DFT results

We ran HSE on Pd on Ga's site in wurtzite GaN (P63mc) (charge +1, spin 1, about C3v symmetry, nucleus: Pd with 4 N at 1.97 to 2.06 Å, part of the defect and with the most spin) (remark: transition-metal guests' couplings missed their lab check; the orbital term is left out, and may be large) and found that its Pd-105 anisotropic hf coupling b (A_parallel = a_iso + 2b) is 21.0 MHz.

When Pd on the Si site in beta-silicon nitride (charge -1, spin 3/2, about Cs symmetry, nucleus: Pd with 4 N at 1.95 to 2.03 Å, part of the defect and with the most spin) is calculated with HSE (remark: transition-metal guests' couplings missed their lab check; the ground state is unsure; the orbital term is left out, and may be large), the Pd-105 anisotropic hf coupling b (A_parallel = a_iso + 2b) is -6.46 MHz.